DFT results

Crystal, System, Functional, Remark, "Ga 2p binding energy relative to gas-phase GaCl3 (solid referenced to the valence band maximum of amorphous InGaZn4O7, gas to the vacuum level) [eV]"
amorphous HfO2 on amorphous InGaZn4O7, mean line of the regular Ga atoms inside the amorphous InGaZn4O7 in a stack, PBEsol ΔSCF on HSE06 geometries, one small model of the interface, -10.09